At the HSE level, orthorhombic Ba$_{2}$PdCu (space group Amm2, #38) (remark: doubtful: it includes the strain energy of another functional's geometry) shows a ΔH$_{f}$ of -0.34 eV per atom.

At the HSE level, Mg2LaTaO6 (space group R-3) (remark: doubtful: it includes the strain energy of another functional's geometry) shows a ΔH$_{f}$ of -3.04 eV per atom.

At the BEEF-vdW level, monoclinic ordered In$_{0.5}$Ga$_{0.5}$At$_{3}$ (space group C2, #5) shows a ΔH$_{f}$ of -0.55 eV per atom.

According to r²SCAN, tetragonal LaTaN$_{2}$Se (space group P4mm, #99) has a ΔH$_{f}$ of -1.64 eV per atom.

At the DFT-LDA level, hexagonal YPd$_{2}$Al$_{3}$ (space group P6/mmm, #191) shows a ΔH$_{f}$ of -0.89 eV per atom.

At the PET-OMat-S (machine-learned potential) level, InGeSn4Te6 (space group C2/m) shows a ΔH$_{f}$ of -0.26 eV per atom.

At the optB88-vdW level, monoclinic Bi$_{2}$Si$_{2}$O$_{7}$ (space group C2/m, #12) shows a ΔH$_{f}$ of -2.18 eV per atom.

At the AM05 level, BaRhGeSi2 (space group I4mm) shows a ΔH$_{f}$ of -0.64 eV per atom.

According to r2SCAN+rVV10, triclinic MnAl$_{2}$S$_{2}$Se$_{2}$ (space group P1, #1) has a ΔH$_{f}$ of -1.15 eV per atom.

At the DFT-LDA level, In6P3BiSb2 (space group P3m1) shows a ΔH$_{f}$ of -0.08 eV per atom.

At the PET-OMAD-S (machine-learned potential) level, monoclinic ordered GaSb$_{0.4}$As$_{0.6}$ (space group Cm, #8) shows a ΔH$_{f}$ of -0.22 eV per atom.

According to r²SCAN, rhombohedral La$_{2}$CoSn (space group R3m, #160) has a ΔH$_{f}$ of -0.26 eV per atom.

At the GGA-PBEsol level, tetragonal ordered Na$_{0.5}$Li$_{1.5}$Se (space group P-4m2, #115) shows a ΔH$_{f}$ of -1.16 eV per atom.

At the r²SCAN level, YRhF6 (space group R-3) shows a ΔH$_{f}$ of -3.09 eV per atom.

At the SCAN level, orthorhombic ordered PbSe$_{0.5}$Te$_{0.5}$ (space group Pmmn, #59) (remark: doubtful: it includes the strain energy of another functional's geometry) shows a ΔH$_{f}$ of -0.45 eV per atom.

According to AM05, tetragonal Sc$_{2}$MnFeAu$_{8}$ (space group I4/mmm, #139) (remark: doubtful: it includes the strain energy of another functional's geometry) has a ΔH$_{f}$ of -0.34 eV per atom.

At the SOGGA level, CuPdAs (space group F-43m) shows a ΔH$_{f}$ of -0.09 eV per atom.

According to GGA-PBEsol, tetragonal Pb$_{4}$HgTeSe$_{4}$ (space group I4/m, #87) has a ΔH$_{f}$ of -0.40 eV per atom.

At the r2SCAN+D3(BJ) level, triclinic PdPtSn$_{2}$S$_{8}$ (space group P-1, #2) shows a ΔH$_{f}$ of -0.52 eV per atom.

According to vdW-DF, hexagonal HfVP (space group P-62m, #189) (remark: doubtful: it includes the strain energy of another functional's geometry) has a ΔH$_{f}$ of -0.86 eV per atom.

At the RPA@PBEsol level, RuRh2Pt (space group I-4m2) (remark: doubtful: it includes the strain energy of another functional's geometry) shows a ΔH$_{f}$ of 0.00 eV per atom.

According to r2SCAN+D3(BJ)-ATM+SOC, monoclinic ZrTaSn$_{2}$S$_{8}$ (space group C2/m, #12) has a ΔH$_{f}$ of -1.01 eV per atom.

At the BEEF-vdW level, trigonal Mg$_{3}$Pd$_{4}$Zn$_{2}$ (space group P-3m1, #164) shows a ΔH$_{f}$ of -0.58 eV per atom.

At the DFT-LDA level, monoclinic NaCdGaTe$_{3}$ (space group Cm, #8) (remark: doubtful: it includes the strain energy of another functional's geometry) shows a ΔH$_{f}$ of -0.42 eV per atom.